DFT results

Formula  Symmetry  System  Functional  Remark  Result
Sr7GeN6  Pbcn  self-trapped hole polaron  r²SCAN  -  trapping energy 0.23 eV; level above valence band 0.64 eV; distortion energy 0.41 eV; hopping barrier 0.09 eV
Sr3Te2S  I4/mmm  vacancy on the S sublattice, under the most favorable growth conditions for the defect  r2SCAN+rVV10 with HSE06 band edges  further charges may be stable  formation energy with Fermi level in mid gap -0.82 eV